Simulation summary

In3AlNSb3 [Amm2] was studied in MS-PBEl, where its average DOS within approximately ±0.2 eV of the Fermi level equals 0.237 states/eV per atom. Within DFT-PBEsol, WZr$_3$C$_4$ [Amm2, #38] is found to have an average DOS within approximately ±0.2 eV of the Fermi level of 0.456 states/eV per atom, a G$_{VRH}$ of 53.45 GPa, a polycrystalline Young's modulus (Hill) of 145.9 GPa, a Poisson's ratio (Voigt–Reuss–Hill average) of 0.365, a polycrystalline longitudinal sound velocity of 6.009 km s⁻¹ and a S-wave velocity of the polycrystalline material of 2.774 km s⁻¹.